Calculations on a surface Al atom (bonded to 5 O, and to F of the adsorbate; 1.9 Å below the adsorbate-free surface's top heavy atom) beside intact adsorbed TiF4 on amorphous Al2O3 surface at a coverage of 7.2 OH per nm² (adsorbed at a surface density of 0.90 × 10¹⁴ per cm²) with r2SCAN on r2SCAN+rVV10 geometries (remark: one small patch, and a learned potential made the glass; the surface is metastable, as it has a lower form; partly dissociated, with a bond stretched by over 18%; a bond of the surface opens) yield a Q_Bader of Al (ground state) of 2.52 e and a Bader atomic charge q(Al) in the core-hole final state, hole charge counted of 2.99 e.
With DFT (r2SCAN), we obtain for a pair made of a Zn dopant on an Al site and a N vacancy defect in wurtzite AlN in No. 186 (charge state 0) (remark: the vacancy's electrons may be shared out unevenly) a mean Bader charge on the 2 Al atoms in the lower-valued of 2 groups at 2.4 Å from the defect centre of 1.94 e, a q_Bader(Al) for one atom 2.4 Å from the defect center (higher of 2 distinct values at this distance) of 2.08 e, a ⟨q_Bader⟩ over 3 N atoms at 2.5 Å from the defect centre of -2.23 e, a Bader effective charge of an individual N atom at a distance of 2.9 Å from the defect center of -2.41 e, a Bader effective charge of an individual Al atom at a distance of 2.9 Å from the defect center of 2.41 e and a ⟨q_Bader⟩ over 2 N atoms at 3.2 Å from the defect centre of -2.42 e.